r2SCAN+rVV10 predicts that CrKGeSe3 (space group No. 11) has a magnetic moment per atom of 0.50 μ_B/atom. DFT-r2SCAN gives the 193Ir Mössbauer effect in Al4Au3IrY2 (space group No. 115) an iridium isomer shift referenced to metallic iridium of 0.17 mm/s. r2SCAN+rVV10 predicts that LaMnInSe3 (space group Cmcm) has an occupied In 5s band center relative to the valence band maximum of -2.94 eV, an In 5p orbital occupancy per atom of 1.0, a Se 4p orbital occupancy per atom of 4.7 and an occupied Se 4p band center relative to the valence band maximum of -2.37 eV. r2SCAN+rVV10 gives SrPbI4 (space group P2/m) an average QTAIM atomic volume of Sr of 20.4 Å^3, an average QTAIM atomic volume of Pb of 27.0 Å^3 and an average QTAIM atomic volume of I of 53.2 Å^3. DFT-r2SCAN predicts that AuZn12Ga6 (space group R-3) has a ρ × λ (worst axis) of 19.9 ×10⁻¹⁶ Ω m². DFT-r2SCAN gives AlGa2Ta (space group No. 139) an average QTAIM atomic volume of Ta of 19.1 Å^3, an average QTAIM atomic volume of Ga of 16.1 Å^3 and an average QTAIM atomic volume of Al of 10.7 Å^3. r2SCAN+rVV10 predicts that C20H10CoN12 (space group No. 2) has a G-modulus of 6.8 GPa, an E-modulus of 17.6 GPa, a Poisson coefficient of 0.30, a mass density of 1.61 g/cm3, a bulk modulus −V(∂P/∂V) of 13.4 GPa and a universal anisotropy factor AU of 5.1. r2SCAN+rVV10 gives hafnium trisulfide (space group No. 11) a b-axis electron effective mass of 0.28 m0, an electron effective mass at 2° from the a axis of 1.1 m0 and an electron effective mass in a direction tilted 2 degrees from the perpendicular to the ab plane of 14 m0. DFT-r2SCAN gives Zr2Co2Ag (space group P4/mbm) a colour parameter L* of 79, a CIELAB a* (+ red, − green) of 1, a b* of 0.00 and a chroma C* of 1. DFT-r2SCAN predicts that Sn2AuNiLa (space group No. 129) has a DOS at EF of 0.36 per eV per atom. DFT-r2SCAN gives CaGaNbO5 (space group C2/c) a volume of 12.9 Å³/atom. DFT-r2SCAN predicts that PdAg3F6 (space group No. 69) has a pressure derivative of the band gap of -9.7 meV/GPa, a computed dE_g/d ln V of 0.51 eV, a computed V(∂Eg^dir/∂V) of 0.45 eV, a logarithmic volume derivative of the magnetic moment of -0.20 and a bulk modulus −V(∂P/∂V) of 53.2 GPa. DFT-r2SCAN predicts that Zn4Au2Pt (space group No. 65) has a B0 of 128 GPa. DFT-r2SCAN predicts that SrLaPt2In4 (space group Amm2) has a reflectivity (450 nm) of 55 %, a reflectivity (550 nm) of 54 %, a reflectivity (633 nm) of 51 % and a reflectivity (650 nm) of 51 %. r2SCAN+U gives AlGaCoO4 (space group No. 91) a magnetic moment per atom of 0.00 μ_B/atom. DFT-r2SCAN gives PtIrNi (space group No. 99) a single-crystal elastic constant C11 of 489 GPa, a single-crystal elastic constant C12 of 148 GPa, a single-crystal elastic constant C13 of 198 GPa, a single-crystal elastic constant C33 of 351 GPa, a single-crystal elastic constant C44 of 152 GPa and a single-crystal elastic constant C66 of 116 GPa.